MnYAs2 (space group P4/nmm) by RPBE → total magnetic moment per atom 0.5 Bohr magnetons per atom
(100) Cu2LaGe2 surface (space group I4/mmm), 8.4 Å thick by GGA-PBEsol → near-Fermi-level density of states (DOS, window half-width ≈ 0.2 eV) 0.507 states/eV per atom
ScGaN2 (space group R-3m), Si substituting for N, 1 in 14 by HSE → calculated largest spacing between adjacent energy levels near the Fermi level 0.828 eV, calculated HOMO-LUMO gap 0.000 eV
(11-20) ZrHf2CN surface (space group R3m), 8.1 Å thick by GGA-PBEsol → surface energy 2.8 J/m²
Fe3Ni2, (0001) film, about 8 Å thick ({111} on the underlying cubic axes), with Ru for the outermost Fe by GGA-PBE → mean nearest-neighbour distance 2.380 angstrom, thickness between the outermost atoms 7.333 angstrom, nearest-neighbor distance between a substituted site and the rest of the film 2.436 angstrom
FeB-type LaSi, neutral Si vacancy defect (Vac_Si), simulation box of 32 atoms by r²SCAN → maximum change in position of a host atom 0.123 angstrom
ordered LiTa0.5Nb0.5O3 (space group R3) by r²SCAN → highest zone-center phonon frequency of the computed cell 902.5 1/cm, mixing energy relative to LiNbO3 and LiTaO3 in the R3c structure 1.969 meV per atom
Ge2Si5 (space group P1), neutral Si vacancy (site 8 of 10), 28-atom cell, Ge-rich by PET-OMat-S (machine-learned potential) → defect formation energy 3.2 eV